* initially bare Mo(110), then modified (added Cl: 7.2 per nm²), recoil ejection of Cl from the surface, kick along the outward normal to the Cl atom, which has 3 Cl-Mo bonds to the surface and is outermost, 0.84 nm² cell at 0 K: r2SCAN molecular dynamics (remark: not checked against measurements) estimated residual outward kinetic energy of Cl after escape, for a recoil energy of 6.127 eV 1.83 eV
* GaN(0001), with three Cl for every four top Ga atoms, recoil ejection of Cl from the surface, kick along the outward normal to the Cl atom, which has 2 Cl-Ga bonds to the surface and lies 0.24 Å below the highest atom, 1.05 nm² cell at 0 K: r2SCAN molecular dynamics (remark: not checked against measurements) estimated residual outward kinetic energy of Cl after escape, for a recoil energy of 4.939 eV 0.29 eV, estimated residual outward kinetic energy of Cl after escape, for a recoil energy of 6.403 eV 1.76 eV